First-principles data

We ran optB88-vdW on the sodium titanium chromium sulfide Na2TiCrS4 (P2/m) (using the Na2TiCrSe4 cell parameters) and found that its spin polarization ratio near the Fermi energy is 99.52 % and its maximum site-projected spin moment is 3.179 Bohr magnetons.
When cubic perovskite FeBaO3 is calculated with DFT (r2SCAN) (remark: doubtful), the spin polarization ratio near the Fermi energy is 35.01 %.